DFT results

wurtzite GaN (space group P63mc), B on Ga's site next to interstitial N, charge +1, Cs symmetry, local vibrational mode: the 8th highest of 8, in a phonon gap by r2SCAN meta-GGA => fractional contribution of the defect's nitrogen atom to the kinetic energy of the mode 0.31, fraction of the mode's kinetic energy on one N atom 1.27 Å from the defect N atom 0.26, fraction of the mode's kinetic energy on a nearby Ga atom (larger contribution of 2 such atoms) 0.07, mode kinetic energy fraction on the smaller contributor of 2 nearby Ga atoms 0.07, fractional contribution of the defect's boron atom to the kinetic energy of the mode 0.05, squared amplitude of the normalised mass-weighted eigenvector on one N atom at a distance of 1.60 Å from the defect B 0.04